SevenNet-0 (machine-learned potential) gives WAs4 in C2/c (remark: doubtful: it relaxed to a cell whose proportions differ from the given one's by over 8%) a lowest optical phonon frequency at Γ (imaginary shown as negative) of 40.32 cm^-1.

AM05 predicts that Pb4CdSe5 in I4/mmm has a volume of 27.6 Å3/atom.

DFT (LDA) gives Li2HgBr4 (lithium mercury bromide) in Ama2 (remark: doubtful: it includes the strain energy of another functional's geometry) a total energy with respect to the I-42m-ordered phase of 16.33 meV/atom.

DFT (PBEsol) predicts that TaIr intermetallic in Pm-3m (remark: without LO-TO splitting) has a maximum zone-center phonon frequency (no LO-TO splitting) of 74 cm^-1.

hybrid DFT (HSE06) gives CrPS3 in C2/m (lattice fixed to that of CrPSe3) a largest local magnetic moment (spin contribution) of 3.185 μ_B.

hybrid DFT (HSE06) predicts that MnRh2Si in Fm-3m has a magnetization M of 1.26 μB per atom.

DFT (r2SCAN) gives BeMg2SSe2 in Imm2 a bulk modulus of 62 GPa.

DFT (PBEsol) gives NaAuO2 in Cmcm (+2% uniaxial strain along [010]) a maximum distance from Au to its first-shell neighbors of 2.009 Å and a mean strain normal to the load axis of -0.697 %.

hybrid DFT (HSE06) predicts that Sc2In2Al3As7 (scandium indium aluminum arsenide) in Cm has a calculated energy gap of 0.00 eV.

r²SCAN+D3(BJ) predicts that SnV2S2Se4 in C2/m has a heat of formation of -0.60 eV atom⁻¹.

r²SCAN+rVV10 gives CsCoS2 (cesium cobalt sulfide) in R3m a heat of formation of -0.80 eV atom⁻¹.

DFT (r2SCAN) gives In8N2AsP3Sb2 in C2 a volume of 24.9 Å3/atom.